Simulation summary

## dication [Co(CH4N2O)(H2O)5]²⁺ in water, octahedral, quartet, ligand bound by 1 carbonyl O; ligand, in any protonation state: urea
ωB97M-V/SMD//B3LYP-D4 with no outer waters results
Wiberg bond order from Co to the ligand's carbonyl O: 0.20
smallest Wiberg bond order among the Co–OH2 bonds: 0.15
largest Wiberg index between cobalt and any aqua ligand: 0.16